HfZrTiS4Se2 (Cm) was studied in DFT (LDA) (remark: doubtful: it includes the strain energy of another functional's geometry), where its Hf2TiS4Se2–Zr2TiS4Se2 mixing energy (Cm endmembers as reference) equals -1.264 meV/atom.